Simulation summary

| Compound | Space group | Theory | Static dielectric constant |
|---|---|---|---|
| La₂O₂(O₂) | P1̄, triclinic | r2SCAN+rVV10 | 12.2 |